DFT results

- copper nickel telluride CuNi₂Te₄ [Fd3̄m]: DFT-r2SCAN mass density 7.28 g cm⁻³, E_coh 3.37 eV atom⁻¹, N(EF) 0.51 per eV per atom
- MnAl2B6 [R-3m]: DFT-r2SCAN mass density 3.81 g cm⁻³, signed distance to the hull of all other phases (positive above) 43 meV atom⁻¹, E_coh 5.40 eV atom⁻¹, N(EF) 0.11 per eV per atom
- Rh2Pd2CdZn3 [P4/mmm]: DFT-r2SCAN incompressibility 164 GPa
- sodium copper manganese selenide NaCuMnSe₂ [P3m1]: DFT-r2SCAN mass density 4.79 g cm⁻³, signed distance to the hull of all other phases (positive above) 12 meV atom⁻¹, E_coh 3.50 eV atom⁻¹